According to r2SCANh, BaMgZnP2 (space group P3m1, trigonal) has a calculated electronic band gap of 1.7 eV.